Simulation summary

## SiH3SiHSiH3 adsorbed on Ru/Si-terminated CsCl-type RuSi(110) precovered with 6.2 CO per nm², 0.97 nm² cell
rev-vdW-DF2 results
remark: this method missed its lab check on clean surfaces; an adsorbed state may be short-lived
formation energy referenced to gas-phase SiH4 and H2: -0.96 eV

## interstitially incorporated Mo in amorphous Y2O3, charge state +1, E_F at midgap, averaged over the lowest-energy site of each cell
r²SCAN results
remark: not checked against measurements; a learned potential made the glass; the glass settled further in some cells
E_sol vs. bulk Mo: 2.18 eV
solution energy relative to a free Mo atom: -3.43 eV

## saturated AlN(10-10) with one Al–OH bond per topmost Al and one N–H bond per topmost N, band of the bend of NH bonded to three Al (the higher in wavenumber of 2 such; one mode per cell) at the reacting site before the step O-H* + HfCl4 → O-HfCl3* + HCl, 0.9 nm² surface cell
HSE06-D3(BJ) results
remark: not checked against measurements; this method's intensities are noisy here, and weak ones by twofold or more
IR intensity per cell with the field normal to the surface: 0.1 km/mol

## reaction of adsorbed cyclo[CH(O)CHCHCHCHCH] with adsorbed O to adsorbed cyclo[CCHCH(O)CHCHCH] and OH on W(110)
harmonic transition-state theory on rev-vdW-DF2 results
remark: this method missed its lab check on barriers
log10 of the site-normalized forward rate constant in s⁻¹ at unit coverages, 200 °C: -2.2
log10 of the site-normalized forward rate constant in s⁻¹ at unit coverages, 300 °C: 0.5
log10 of the site-normalized forward rate constant in s⁻¹ at unit coverages, 400 °C: 2.4
log10 of the reverse rate coefficient in s⁻¹ per surface site at 300 °C, for unit coverages of the reacting species: 7.0

## BH2OC(CF3)(CHC(CF3)(O))* → hfac* + BH2* on Rh(100), hfac: hexafluoroacetylacetonate
rev-vdW-DF2 results
remark: not checked against measurements; a lower, chelated state may have been missed
energy of reaction with all species adsorbed separately: -0.56 eV

## CF4/In0.5Ga0.5As(110), clean surface, intact molecule, surface coverage 0.69 nm^-2
r²SCAN+rVV10 results
remark: the alloy is an ordered stand-in
net Bader charge of the adsorbate: -0.04 e
adsorbate-induced shift of the vacuum level: -0.11 eV

## polar orthorhombic (Pca21) HfO2 with Sc on 6.25% of the cation sites and W on 3.12% of the cation sites, stress-free, single Hf29Sc2WO64 special quasirandom structure, collective polarization reversal through the Pbcm intermediate with oxygen crossing the cation planes
r²SCAN+rVV10 results
remark: this method missed its lab check; real films switch at far lower fields
forward intrinsic coercive field (maximum-slope estimate from the switching path): 17.7 MV/cm
backward intrinsic coercive field (maximum-slope estimate from the switching path): 17.7 MV/cm

## amorphous In-Ga oxide (In:Ga = 1:2), O atom (bonded to 3 Ga at 1.84 to 1.93 Å), defect-free, quenched sample 7
r²SCAN with semicore states results
remark: such values missed their lab check; a learned potential made the glass
C_Q(¹⁷O): 6.69 MHz

## amorphous oxide of Ga and Zn in the atomic ratio 1:2, Ga atom (bonded to 4 O; 3.02 Å from the defect) at an O vacancy holding one H (charge +1; as H on metal; the missing O was bonded to 1 Ga and 3 Zn; nearest metals Zn at 1.8 Å, Zn at 1.9 Å, Zn at 2.8 Å, Ga at 3.0 Å and Zn at 3.2 Å)
r²SCAN results
remark: such values missed their lab check; a learned potential made the glass; includes a lasting rearrangement of the glass
⁷¹Ga quadrupolar coupling constant C_Q: 16.8 MHz
EFG asymmetry parameter η: 0.60

## elementary step *MoCl5 → *MoCl4 + *Cl on tetragonal-phase MoSi2(110) with mixed Mo/Si termination
optB88-vdW//rev-vdW-DF2 results
remark: this method puts whole depositions too far uphill
energy of reaction with all species adsorbed separately: -0.55 eV

## bare Ir(111), ordered monolayer of the alcohol C8H18O (R-OH → RO* + ½ H2, R = octyl), 4.49 molecules per nm², 2 per cell
r²SCAN+rVV10 on rev-vdW-DF2 geometries results
remark: not checked against measurements
bare-surface work function Φ_0: 5.64 eV

## alpha-Al2O3 (R-3c), Rh on Al's site, charge +1, spin 1/2, about C1 symmetry, nucleus: O with 3 Al at 1.86 to 2.01 Å and 1 Rh at 1.95 Å, 1.95 Å from the atom with the most spin
r²SCAN on HSE06 geometries results
remark: in a test radical the isotropic part was over 25% off the all-electron value
isotropic ¹⁷O HFCC: -10.8 MHz
A_dip(¹⁷O) (A∥ = A_iso + 2A_dip): -12.0 MHz

## amorphous oxide of Ga and Zn in the atomic ratio 1:5, O atom (bonded to 2 Ga and 1 Zn; 2.87 Å from the defect) at an O vacancy (charge +2; the missing O was bonded to 1 Ga and 2 Zn; nearest metals Zn at 2.2 Å, Zn at 2.3 Å, Ga at 2.7 Å, Ga at 3.1 Å and Zn at 3.3 Å)
LAK on r²SCAN geometries results
remark: such values missed their lab check; a learned potential made the glass; includes a lasting rearrangement of the glass
C_Q(¹⁷O): 4.41 MHz

## the intermediate in the aqueous cleavage of the Si-Ge bond of SiH2-Ge on an edge of a ten-atom cage cut from silicon and capped with H, as on a (100) face, with Si elsewhere (a cluster model of SiGe) by OH⁻, 3 further explicit waters, etchant at 1 mol/L, direct path with no adduct; at this point: with the bond broken and a new group on the center
B3LYP-D4/C-PCM results
r(Si–Ge_leaving): 4.270 angstrom
interatomic distance between Si and O in the new bond: 1.670 angstrom
angle θ between the newly formed bond and the bond to the leaving group (LG): 43 deg

## TiSi2O6 with an amorphous structure, one CO2 molecule, at one cell's bottleneck, in a ring of 2 Ti, 4 Si and 6 O atoms, centred 2.3 Å from the nearest atom of the undisturbed glass, closest contact C to O 2.51 Å, at the transition state
r²SCAN+rVV10 results
remark: a learned potential made the glass; bonds of the glass change; for the intact gas, which may also react with the glass
harmonic vibrational frequency of the guest's 7th highest mode with the glass atoms frozen: 170 cm^-1
harmonic vibrational frequency of the guest's 8th highest mode with the glass atoms frozen: 140 cm^-1

## zinc-blende Si0.5Ge0.5, vanadium interstitial, an ordered alloy, charge 0, spin 1/2, about C3v symmetry, nucleus: Si with 4 Ge at 2.40 Å, 9.93 Å from the atom with the most spin, mean of 3 alike
PBEsol on HSE06 geometries results
remark: the ground state is unsure; the isotropic part lacks core polarization
isotropic HFCC of ²⁹Si: 3.35 MHz
A_dip(²⁹Si) (A∥ = A_iso + 2A_dip): -0.32 MHz

## Al2SiO5 with an amorphous structure, reaction Al-O + H2 → Al-H + H-O of one molecule with one Al-O bond, for one 1.92 Å Al–O bond chosen for its low-energy transition state, attacked Al coordinated by 5 O, leaving O by 3 Al, Al–O–Al angles 124° and 127° to that bond
PBE0-D3(BJ) on r²SCAN+rVV10 geometries results
remark: the same calculation in r2SCAN+rVV10 missed its lab check on reaction energies; a learned potential made the glass; the search is unsure in glasses with a metal
energy of the product minus that of the free molecule plus the empty glass: 0.38 eV

## an adatom of Pt on free-standing monolayer 1T-ZrS2
r²SCAN+rVV10 results
remark: not checked against measurements
formation energy for charge state q = 0, with μ_Pt from face-centered cubic Pt: 1.13 eV

## gaseous SiCl(OH)2, name: chlorodihydroxosilicon
G0W0@ωB97X-D3(BJ)//ωB97X-D3(BJ) results
remark: not checked against measurements
binding energy of occupied level 1 counted down from the HOMO, degenerate levels counted once: 8.9 eV
binding energy of occupied level 2 counted down from the HOMO, degenerate levels counted once: 12.1 eV
binding energy of occupied level 3 counted down from the HOMO, degenerate levels counted once: 12.1 eV
binding energy of occupied level 4 counted down from the HOMO, degenerate levels counted once: 12.9 eV
binding energy of occupied level 5 counted down from the HOMO, degenerate levels counted once: 13.2 eV
binding energy of occupied level 6 counted down from the HOMO, degenerate levels counted once: 13.2 eV

## Se vacancy near the interface of h-BN on monolayer WSe2, 1L-WSe2 side of interface 1, defect-interface separation 1.6 Å
HISS results
remark: one site in one model; includes a wider rearrangement of the stack; the same calculation in HSE06 missed its lab check
E(0/-1) − E_v, 1L-WSe2: 1.20 eV

## the reaction N2H4* → 2 NH2* on Ru(10-15) precovered with 1.8 PhEt per nm², 1.69 nm² cell, PhEt: ethylbenzene
optB88-vdW//rev-vdW-DF2 results
remark: the same calculation in rev-vdW-DF2 missed its lab check on clean surfaces' barriers; the clean surface's cell may differ in width
change in apparent activation energy relative to the clean surface, both measured from the gas phase: 0.62 eV

## ordered Hf0.5Zr0.5O2 (Pc), Mg at the Hf position next to Si at the Hf position, polar orthorhombic phase, Hf and Zr in alternate (001) planes, charge -1, spin 1/2, about C1 symmetry, nucleus: O with 2 Hf at 2.08 to 2.15 Å, 1 Zr at 2.20 Å and 1 O at 2.34 Å, 2.34 Å from the atom with the most spin
PBEsol on HSE06 geometries results
remark: this charge is never the stable one
isotropic ¹⁷O HFCC: -28.6 MHz
A_dip(¹⁷O) (A∥ = A_iso + 2A_dip): -41.5 MHz
¹⁷O quadrupole coupling constant: -2.94 MHz
spin density integrated over the atom's Voronoi cell: 0.264 electrons

## surface reaction CH3CH(CH3)O_ads → CH3CHCH3_ads + O_ads on TiN(100), N/Ti termination
harmonic transition-state theory on rev-vdW-DF2 results
remark: this method missed its lab check on barriers
log₁₀ of the forward rate constant k_f (s⁻¹) at 200 °C: -4.0
log₁₀ of the forward rate constant k_f (s⁻¹) at 300 °C: -0.8
log₁₀ of the forward rate constant k_f (s⁻¹) at 400 °C: 1.5
log10 of the reverse rate coefficient in s⁻¹ per surface site at 300 °C, for unit coverages of the reacting species: 1.8

## amorphous InGaZnO4 with 6.9 OH/nm², band of the O-H stretch of OH bonded to Al and In (one mode per cell) at the reacting site before the step O-H* + O-AlMe2* → (O)2AlMe* + CH4 (earlier: AlMe3 monomer binds at O-H and loses Me as CH4), 1.2 nm² surface cell
PBEsol results
remark: one small patch, and a learned potential made the glass
average interatomic distance in the bonds that stretch: 0.970 angstrom

## bare InAs(110) slab, etch step *InBr2 + HBr(g) → *InBr2-Br + H (on 1 Br) (HBr splitting its H-Br bond; once the site has reacted with 2 HBr), cell area 1.57 nm²
r²SCAN+rVV10 results
remark: its k-points omit Γ, so the gap may be too wide; the reference surface relaxed to a lower form; the site starts with other ligands than the equation's
highest occupied level of the slab relative to the vacuum level before reaction: -5.90 eV
energy of the lowest unoccupied state of the initial slab, referenced to vacuum: -4.19 eV

## C (carbon) (Fd-3m), substitutional O atom next to a substitutional S atom, most stable geometry for each charge state
HSE06 results
trace of the relaxation volume tensor for q = +2, E_F at the VBM: 10.0 Å^3
defect relaxation volume in charge state +2 at E_F = E_CBM: 11.7 Å^3
strain derivative of the defect formation energy, dE_f/dε, for biaxial tension in the (001) plane, q = +2, E_F at the VBM: -515 meV/%
rate of change of the formation energy with uniaxial-stress tensile strain along [110], q = +2, Fermi energy at the valence band edge, lowest value over orientations: -353 meV/%
formation energy change per unit tensile strain under [110] uniaxial stress, highest value over orientations, q = +2, E_F at the valence band maximum: -157 meV/%

## ordered ZnSe0.25S0.75 (P-43m), H at the S position, ordered alloy
HSE06 results
distance between H and its nearest neighbor Zn in the +1 charge state: 1.75 angstrom
off-centre displacement of the H atom at charge +1: 0.85 angstrom
distance between H and its nearest neighbor Zn in the -1 charge state: 1.69 angstrom
off-centre displacement of the H atom at charge -1: 1.24 angstrom

## bare (110) surface of NiAl, ordered monolayer of the carboxylic acid C8H8O2 (R-COOH → RCOO* + ½ H2, R = benzyl), 4.33 × 10¹⁴ molecules/cm², 2 per cell
rev-vdW-DF2 results
remark: this kind of calculation missed its lab check; such changes were mostly too negative
work function change upon coating: -1.62 eV

## hydrogen interstitial close to the amorphous ZrO2/amorphous Al2O3 interface, d = 1.6 Å from interface 2 into a-ZrO2, bonding: 1 O (q = +1), 2 Zr (q = -1), E_F = VBM of a-ZrO2, reference: molecular H2
r²SCAN results
remark: one site in one model; its depth differs with its charge; not checked against measurements
E_f (q = +1): -2.10 eV
E_f (q = -1): 3.41 eV

## fluorinated (-111) facet of m-HfO2 carrying 18.3 F per nm², one impact of a neutral 25 eV He atom, normal incidence, impact parameters 1.14 Å to F (1.0 Å above the surface) and 1.30 Å to Hf (0.5 Å below), slab at 0 K, depth measured from the topmost host atom, positive inward
r²SCAN molecular dynamics results
remark: the total energy wasn't well conserved; one trajectory, not a mean
projectile kinetic energy at 0.4 fs: 24.99 eV
projectile kinetic energy at 2.2 fs: 24.93 eV
projectile kinetic energy at 4.1 fs: 24.22 eV
projectile kinetic energy at 6.1 fs: 21.37 eV
projectile kinetic energy at 8.1 fs: 20.45 eV
projectile kinetic energy at 10.2 fs: 20.90 eV

## clean (10-10) face of InN, neutral Zn atom on In's site, 1.61 nm² supercell
HSE06-D3(BJ)//r²SCAN+rVV10 results
remark: r2SCAN+rVV10 missed its lab check; may include the trapping of the dopant's carrier
surface segregation energy referenced to layer 6, negative if favored: -1.67 eV
ΔE_seg from layer 6 to layer 2, negative when the atom prefers layer 2: -0.57 eV
segregation energy from the 6th to the 3rd atomic layer, negative if favorable: -0.48 eV
E(layer 4) − E(layer 6): -0.20 eV

## H-terminated Si(100)-(2×1) (one H per dimer atom), F atom (bonded to Ta; F-Ta 1.84 Å) of intact adsorbed TaF5, adsorbed at an areal density of 0.85/nm²
r²SCAN ΔSCF on r²SCAN+rVV10 geometries results
remark: not checked against measurements
F 1s chemical shift referenced to gas-phase TaF5, mean of 5 F bonded to Ta: -1.63 eV
F 1s CLS, initial-state component, relative to F bonded to Ta in TaF5(g), 5-atom mean: 0.06 eV
screening-induced part of the F 1s core-level shift relative to the average of 5 F atoms bonded to Ta in free TaF5 molecules: -1.69 eV